DFT results

## CaPt3Ag2 in P6/mmm
DFT (r2SCAN) results
formation energy: -0.42 eV/atom

## orthorhombic Cs$_2$CdSe$_2$ in Ibam
hybrid DFT (HSE06) results
formation energy: -1.14 eV/atom

## tetragonal Cr$_5$B$_3$ in I4/mcm
DFT (r2SCAN) results
formation energy: -0.28 eV/atom
expt.: formation enthalpy -248.9 kJ/mol (tetragonal, 298 K)

## tetragonal ErPt$_2$Si$_2$ in P4/nmm
DFT (r2SCAN) results
formation energy: -1.15 eV/atom

## rhombohedral Sr$_3$Bi$_2$Te$_2$S$_4$ in R$\bar{3}$m
r2SCAN+rVV10 results
formation energy: -1.50 eV/atom

## trigonal Al$_{35}$ZrN$_{36}$ in P3m1
DFT (r2SCAN) results
formation energy: -1.59 eV/atom

## monoclinic BaAs$_2$P in C2
r2SCAN+rVV10 results
formation energy: -0.78 eV/atom

## cubic LiCuTe in F$\bar{4}$3m
r2SCAN+rVV10 results
formation energy: -0.61 eV/atom

## triclinic Pt$_3$GeC$_{32}$S$_{16}$F$_{48}$ in P$\bar{1}$
r2SCAN+D4 results
formation energy: -1.09 eV/atom

## monoclinic Th$_3$Sn$_2$N$_2$ in C2/m
r2SCAN+rVV10 results
formation energy: -1.37 eV/atom

## orthorhombic Sr$_2$CaF$_6$ in Immm
DFT (r2SCAN) results
formation energy: -4.23 eV/atom

## Rh3SnB in Pm-3m
DFT (r2SCAN) results
formation energy: -0.40 eV/atom